DFT results

We ran DFT-r2SCAN on Ag2 Ba1 Si1 Te4 (#23) and found that its enthalpy of formation is -0.64 eV per atom.